DFT results

DFT (r2SCAN) run on Au3Hf (No. 59), H_i finished: binding energy of a single interstitial H atom = -0.79 eV, change in cell volume induced by one extra hydrogen atom = 4.7 Å3, change in total magnetization of the cell upon insertion of one H atom = 0.00 μB